First-principles data

At the r2SCAN meta-GGA level, orthorhombic WGeO4 (No. 52) ((001) biaxial strain, ε = -2%) shows an average electron effective mass of 1.49 mₑ.
At the DFT-LDA level, monoclinic BiNbO4 (No. 15) shows an average electron effective mass of 1.08 mₑ.
According to optB88-vdW, scheelite-type BaWO4 (I41/a) (+6.75% shear strain between [001] and [110]) (remark: doubtful) has an average electron effective mass of 1.55 mₑ.
According to HSE06 hybrid DFT, tetragonal Rb2GeBr2I2 (No. 139) ((001) biaxial strain, ε = +1%) has an average electron effective mass of 0.22 mₑ.
According to TASK, ZnTa2O6 (P42/mnm) (remark: doubtful) has an average electron effective mass of 2.70 mₑ.
At the DFT (PBEsol) level, Zn3InBiSe6 (R3) (on the lattice of Zn3TlInSe6) (remark: doubtful) shows an average electron effective mass of 0.18 mₑ.
At the HSE06 hybrid DFT level, orthorhombic Y3GaO6 (No. 36) ((001) biaxial strain, ε = -1%) shows an average electron effective mass of 0.46 mₑ.
At the r2SCAN+D3(BJ) level, tetragonal Bi4Ti3O12 (remark: doubtful: two programs disagree under rev-vdW-DF2) shows an average electron effective mass of 0.93 mₑ.
According to DFT (PBEsol), SnPb5Se3TeS2 (Cm) (remark: doubtful: the gap is so narrow that the bands may be inverted) has an average electron effective mass of 0.30 mₑ.
According to DFT (PBEsol), MgHg2Zn3Te6 (P3m1) (-3.6% biaxial strain in the (10-10) plane) (remark: doubtful: the gap is so narrow that the bands may be inverted) has an average electron effective mass of 0.05 mₑ.
At the DFT-LDA level, double perovskite MgLa2GeO6 shows an average electron effective mass of 1.67 mₑ.
At the r2SCAN meta-GGA level, monoclinic SbIn3Te6 (No. 11) shows an average electron effective mass of 0.29 mₑ.
According to r2SCAN meta-GGA, tetragonal CsNaOsO4 (No. 82) (under uniaxial strain of +2% in the [001] direction, other dimensions fixed) has an average electron effective mass of 4.94 mₑ.
According to rev-vdW-DF2, trigonal PtZrSnSe6 (No. 149) has an average electron effective mass of 0.54 mₑ.
According to r2SCAN meta-GGA, orthorhombic MgGe2O5 (No. 63) has an average electron effective mass of 0.32 mₑ.
According to DFT (PBEsol), rhombohedral KInBa2Br6 (No. 146) has an average electron effective mass of 1.31 mₑ.